DFT results

Q: What does HSE06 on r2SCAN geometries give for a Zn atom (bonded to 4 O; 2.86 Å from the defect) at interstitial H (charge +1; as a hydroxyl; nearest metals Ga at 2.3 Å, Ga at 2.7 Å, In at 2.8 Å, Zn at 2.9 Å and In at 3.0 Å) in a-InGaZnO4 obtained at a quenching rate of 3 K ps⁻¹ (remark: such values missed their lab check; a learned potential made the glass; includes a lasting rearrangement of the glass)?
A: The ⁶⁷Zn C_Q is 34.0 MHz.